DFT results

| Formula | Case | Method | Remark | Result |
|---|---|---|---|---|
| reaction NH* + O* → OH* + N* on N-terminated ε-TaN(10-11) | - | harmonic transition-state theory on RPBE//rev-vdW-DF2 | a much lower path may exist | log10(kf/s⁻¹) at 200 °C, per site at unit coverages -8.6; log10(kf/s⁻¹) at 300 °C, per site at unit coverages -4.9; log10(kf/s⁻¹) at 400 °C, per site at unit coverages -2.2; lg(k_rev/s⁻¹) at 300 °C, site-normalised, unit coverages 4.4 |
| reaction cymene* + O* → cyclo[C(C(CH3)2)CHCHC(CH3)CHCH]* + OH* on Ru(0001) | cymene: p-cymene | optB88-vdW//rev-vdW-DF2 | the same calculation in rev-vdW-DF2 missed its lab check | transition-state energy relative to the separately adsorbed reactants 1.37 eV |
| pre-reaction complex of the gas-phase ligand exchange Ni(CH2CHCH2)2 + AlCl3 → Ni(CH2CHCH2)Cl + Al(CH2CHCH2)Cl2 | singlet state | ωB97X-D3(BJ) | - | S − S(separated reactants) at 298 K and 1 bar -166.0 J/(mol K); internuclear distance R(Ni–Al) of the additional bond between the two reactant fragments 2.56 angstrom; Ni-Al Mayer bond order (extra bond between the reactants) 0.24; sum of Hirshfeld charges on the atoms of the first reactant 0.30 e |
| a free-standing (011) film of 8 cation layers cut from polar orthorhombic (Pca21) ZrO2 | polar axis c, 1×2 cell, with 1 × (F⁻ added on the positive face and O replaced by F on the negative face) per 76 Å² cell | r²SCAN+rVV10 | not checked against measurements; includes the effect of the field from its faces' net charge; it may have no barrier to the lower form; only metastable | surface excess energy per unit area, averaged over the top and bottom surfaces and referenced to the crystal and free HF and H2O at 0 K 1.487 J m-2; energy above the monoclinic bulk (space group P21/c), with HF and H2O referenced to the free molecules at 0 K 473.6 meV per cation; energy relative to the most stable structure found for this film 11 meV per cation |